According to DFT-r2SCAN, monoclinic Bi5Rh2O12 (C2/m, #12) has an imaginary part of the interband dielectric function at 0.5 eV of 36, an imaginary part of the interband dielectric function at 0.75 eV of 12, an imaginary part of the interband dielectric function at 1 eV of 5.2, an imaginary part of the interband dielectric function at 1.25 eV of 3.7, an imaginary part of the interband dielectric function at 1.5 eV of 2.8 and an imaginary part of the interband dielectric function at 2 eV of 1.7. According to r2SCAN+rVV10, monoclinic Y4AsTe2Se (P2/m, #10) has an imaginary part of the interband dielectric function at 0.5 eV of 61, an imaginary part of the interband dielectric function at 0.75 eV of 15, an imaginary part of the interband dielectric function at 1 eV of 5.7, an imaginary part of the interband dielectric function at 1.25 eV of 8.4, an imaginary part of the interband dielectric function at 1.5 eV of 13 and an imaginary part of the interband dielectric function at 2 eV of 4.6. At the DFT-r2SCAN level, tetragonal Mg2PtGa8 (P4/mmm, #123) shows an imaginary part of the interband dielectric function at 3 eV of 13 and an imaginary part of the interband dielectric function at 5 eV of 3.5. According to DFT-r2SCAN, Chevrel-phase LuMo6Se8 has an imaginary part of the interband dielectric function at 0.5 eV of 8.6, an imaginary part of the interband dielectric function at 0.75 eV of 3.9, an imaginary part of the interband dielectric function at 1 eV of 2.3, an imaginary part of the interband dielectric function at 1.25 eV of 2.2, an imaginary part of the interband dielectric function at 1.5 eV of 6.3 and an imaginary part of the interband dielectric function at 2 eV of 13. At the DFT-r2SCAN level, ZrRhGa (P63/mmc) shows an imaginary part of the interband dielectric function at 3 eV of 16 and an imaginary part of the interband dielectric function at 5 eV of 8.3. According to DFT-r2SCAN, hexagonal Zr4AlSnN2 (P-6m2, #187) has an imaginary part of the interband dielectric function at 0.5 eV of 50, an imaginary part of the interband dielectric function at 0.75 eV of 34, an imaginary part of the interband dielectric function at 1 eV of 33, an imaginary part of the interband dielectric function at 1.25 eV of 25, an imaginary part of the interband dielectric function at 1.5 eV of 19 and an imaginary part of the interband dielectric function at 2 eV of 19. At the DFT-r2SCAN level, monoclinic Ca4PdGe (C2/c, #15) shows an imaginary part of the interband dielectric function at 0.5 eV of 42, an imaginary part of the interband dielectric function at 0.75 eV of 29, an imaginary part of the interband dielectric function at 1 eV of 21, an imaginary part of the interband dielectric function at 1.25 eV of 15, an imaginary part of the interband dielectric function at 1.5 eV of 15 and an imaginary part of the interband dielectric function at 2 eV of 13. At the DFT-r2SCAN level, monoclinic Sc2Pt2Ga3Ge (Cm, #8) shows an imaginary part of the interband dielectric function at 0.5 eV of 32, an imaginary part of the interband dielectric function at 0.75 eV of 31, an imaginary part of the interband dielectric function at 1 eV of 23, an imaginary part of the interband dielectric function at 1.25 eV of 26, an imaginary part of the interband dielectric function at 1.5 eV of 26 and an imaginary part of the interband dielectric function at 2 eV of 24. According to DFT-r2SCAN, tetragonal La2MgAg4Ga3 (P-4m2, #115) has an imaginary part of the interband dielectric function at 3 eV of 9.0 and an imaginary part of the interband dielectric function at 5 eV of 6.5. At the DFT-r2SCAN level, monoclinic Ca3Ag2Sn4 (C2/m, #12) shows an imaginary part of the interband dielectric function at 0.5 eV of 16, an imaginary part of the interband dielectric function at 0.75 eV of 8.8, an imaginary part of the interband dielectric function at 1 eV of 9.5, an imaginary part of the interband dielectric function at 1.25 eV of 11, an imaginary part of the interband dielectric function at 1.5 eV of 14 and an imaginary part of the interband dielectric function at 2 eV of 16. At the DFT-r2SCAN level, tetragonal Sc2Pt2Bi (P4/mbm, #127) shows an imaginary part of the interband dielectric function at 3 eV of 14 and an imaginary part of the interband dielectric function at 5 eV of 10. According to DFT-r2SCAN, tetragonal ZnGaAl (I4mm, #107) has an imaginary part of the interband dielectric function at 0.5 eV of 104, an imaginary part of the interband dielectric function at 0.75 eV of 72, an imaginary part of the interband dielectric function at 1 eV of 36, an imaginary part of the interband dielectric function at 1.25 eV of 29, an imaginary part of the interband dielectric function at 1.5 eV of 40 and an imaginary part of the interband dielectric function at 2 eV of 31.